Computed values

PdSi2 [#58] was studied in PET-MAD-S 1.6 (machine-learned potential) (remark: without LO-TO splitting), where its highest phonon wavenumber at q = 0 (without LO–TO splitting) equals 421 cm⁻¹.